LaTaSiO6 (C2/c, No. 15) by PBE -> volume 13.7 Å^3/atom
Tl3Ni2MnCl9 (Cmmm, No. 65), species: O2 by r2SCAN+U+rVV10 -> exothermicity of the O2 uptake reaction 1.66 eV per molecule, first-step gravimetric O2 capacity 2.9 %
o-B6Se by the RPA on formation and cohesion (on PBEsol's orbitals) -> RPA formation energy -0.20 eV/atom, E_coh (RPA) 5.24 eV/atom
Sr3Mn2O8 (R-3m, No. 166) by r2SCAN+U -> calculated direct gap Eg^dir 2.23 eV
Li2ZnB2O5 (P21) by an optimally tuned hybrid (PBE-based) -> SR exact-exchange weight from optimal tuning 34.7 %, second central moment of the Wannier function used in the tuning procedure 0.82 Å²
CaPtO2 (C2/m, No. 12) by HSE06 -> calculated direct gap Eg^dir 3.83 eV, ρ 8.33 g/cc, decomposition energy (negative if stable) 72 meV/atom
(Se3S5)(Br2)2 (Cm) by r2SCAN+D4 -> ρ 3.09 g/cc
ScUO4 (R-3m, No. 166) by HSE06 -> calculated direct gap Eg^dir 2.84 eV
GdPtCu2Zn2 (Imm2, No. 44), element: Gd by r2SCAN+rVV10 -> principal EFG component Vzz at Gd 2.61 10²¹ V/m², gadolinium quadrupole asymmetry parameter 0.95, quadrupole coupling of ¹⁵⁵Gd 80.30 MHz, quadrupole resonance frequency of ¹⁵⁵Gd 45.80 MHz
MnBr3 (C2/m) by r²SCAN -> E_form -0.95 eV/atom
MoO(PO4) (Cc) by r2SCAN+U -> net magnetic moment μ 0.00 Bohr magnetons per atom
MgS2O7 (P2_12_12_1, No. 19) by r²SCAN -> ρ 2.52 g/cc, decomposition energy (negative if stable) 27 meV/atom, cohesion energy 4.52 eV/atom